Simulation summary

[PET-MAD-S 1.6 (machine-learned potential)] ordered Al0.5Ga0.5F3 [P4/mmm]: alloy formation enthalpy from the Pm-3m parent compounds AlF3 and GaF3 = 8.211 meV per atom